formula, space group, system, theory, outer atoms move out from slab middle (O) [Å]
Ca2Ge7O16(1 0 0) surface, "P-4b2, no. 117", "O-terminated, with O and Ge beneath", DFT-r2SCAN, 0.07